First-principles data

LaPd2In in #51 was studied in r2SCAN meta-GGA, where its energy of formation equals -0.8 eV/atom.
Within r2SCAN meta-GGA, ScZrN in #156 is found to have an energy of formation of -1.4 eV/atom.
Within r2SCAN meta-GGA, CoRhAl2 in #123 is found to have an energy of formation of -0.8 eV/atom.
Within r2SCAN meta-GGA, ZrAlSb2 in #38 is found to have an energy of formation of -0.5 eV/atom.
Within r²SCAN+rVV10, Cs3NpBr6 in #14 is found to have an energy of formation of -2.0 eV/atom.
Within r²SCAN+rVV10, Ba2Cu2Se2S in #12 is found to have an energy of formation of -1.4 eV/atom.
RhPt2 in #63 was studied in r2SCAN meta-GGA, where its energy of formation equals 0.0 eV/atom.
Ca4ScIn5 in #123 was studied in r2SCAN meta-GGA, where its energy of formation equals -0.6 eV/atom.
Al in Pm-3n was studied in r2SCAN meta-GGA, where its energy of formation equals 0.1 eV/atom.
PuIrIn5 in #123 was studied in r2SCAN meta-GGA, where its energy of formation equals -0.5 eV/atom.
Within r²SCAN+U, Rb2Cu3F8 in C2/m is found to have an energy of formation of -2.2 eV/atom.
LaNi6Ga4 in #187 was studied in r2SCAN meta-GGA, where its energy of formation equals -0.4 eV/atom.